Calculated properties

compound, symmetry, method, atomic volume [Å³/atom]
Al2Mg2S3Te2, "P-3m1, #164", r²SCAN+D3(BJ), 23.8